DFT results

Compound; Symmetry; Method; G [GPa]; E [GPa]; Lateral contraction ratio ν; D_calc [g cm⁻³]; Bulk modulus −V(∂P/∂V) [GPa]; Elastic anisotropy index Aᵁ
Ti₃Rh₅; Pbam; r2SCAN; 75.8; 204; 0.35; 9.52; 225; 0.58